First-principles data

At the HSE06+D3(BJ) level, AuCl6Zr (No. 2) shows a volume of 25 A^3/atom.
At the PBEsol level, NiRuZnZr (No. 47) shows a DOS near EF (about ±0.2 eV) of 0.200 states/eV per atom, an average band velocity magnitude at EF of 4.528 10⁵ m/s, a Voigt–Reuss–Hill shear modulus of 74.52 GPa, a VRH Young's modulus of 196.8 GPa, a direction-averaged Drude plasma frequency of 2.916 eV and a product of resistivity and electron mean free path, averaged over directions of 30.85 10⁻¹⁶ Ω m².
At the optPBE-vdW level, LaLuO3 (No. 148) shows a calculated min. direct gap of 4.205 eV. In the lab, LaLuO3 (perovskite, Pnma) shows an optical gap of 5.6 eV.
At the r2SCAN level, As4Ge2MgZn (No. 82) shows a formation enthalpy of -0.3 eV/atom.